Calculated properties

r2SCAN+U gives LiNbO3-type nickel titanate a ΔE_hull of 10 meV/atom and a theoretical density of 5.08 g/cm^3. As measured, NiTiO3 (hexagonal, R-3) has a density of 5 g/cm³ (298 K).